[r2SCAN+U] delafossite AgCoO2 in R-3m, no. 166: theoretical lowest direct bandgap = 2.39 eV
[HSE06] Mg2CrO5 in C2/m, no. 12: theoretical lowest direct bandgap = 3.27 eV
[HSE06] NaAlSiO4 in I-4, no. 82: theoretical lowest direct bandgap = 6.80 eV
[HSE06] LuO(OH) in P21/m: theoretical lowest direct bandgap = 5.61 eV
[HSE06] Ra2Ba2O(O2)3 in P4/mmm, no. 123: theoretical lowest direct bandgap = 3.14 eV, theoretical band gap in the presence of spin-orbit coupling = 2.79 eV, mass per unit volume = 6.88 g/cm^3, energy above the lowest-energy combination of other phases = 22 meV atom⁻¹
[HSE06] BaMg3Ga2Ge2O10Cl2 in P-1: theoretical lowest direct bandgap = 5.63 eV, mass per unit volume = 4.32 g/cm^3
[HSE06] Be2GeSiAs4 in P2_1, no. 4: theoretical lowest direct bandgap = 1.54 eV
[HSE06] KSnPS4 in P2_1, no. 4: theoretical lowest direct bandgap = 2.78 eV, theoretical band gap in the presence of spin-orbit coupling = 2.70 eV